Computed values

We ran r2SCAN with independent particles and HSE06's gap, where absorption reaches 1 per μm on Cs2InAlF6 in Fm-3m (gap: HSE06, wavelength: 193, thickness: 500) (remark: by direct transitions alone, 0.24 eV above the indirect gap) and found that its photon energy at which absorption reaches 1 per μm is 5.73 eV.

When chalcopyrite BeSnAs2 (gap: HSE06, wavelength: 1550, thickness: 500) is calculated with r2SCAN with independent particles and HSE06's gap, where absorption reaches 1 per μm (remark: by direct transitions alone, 0.48 eV above the indirect gap), the photon energy at which absorption reaches 1 per μm is 1.81 eV.